* rhombohedral Cs2LiScCl6 [R-3m], (10-10) in-plane biaxial strain of +1.2%: PBEsol calculated minimum direct energy gap 3.850 eV
* rhombohedral Sc3AlN4 [R-3m], -1% uniaxial strain parallel to [11-20]: LDA (remark: doubtful: the gap is so narrow that the bands may be crossed or inverted) calculated minimum direct energy gap 1.264 eV